Simulation summary

We ran RPBE on a silicon monovacancy in IrSi (iridium monosilicide) in Pnma (remark: the same calculation in r2SCAN missed its lab check on diffusion in compounds; the perfect crystal would probably distort at 0 K; the crystal distorts easily, so it may depend on the cell; may not be converged with the cell's size) and found that its activation energy Q for diffusion ∥ b, defect formation energy plus migration barrier, stoichiometric compound at 300 °C is 2.83 eV.